Compound; Symmetry; Functional; Remark; Enthalpy of mixing ΔH_mix from the Pmmn end members YSCl and YSeCl [meV atom⁻¹]
Y4SeS3Cl4; Fmm2; r²SCAN; doubtful: it includes the strain energy of another functional's geometry; 3.535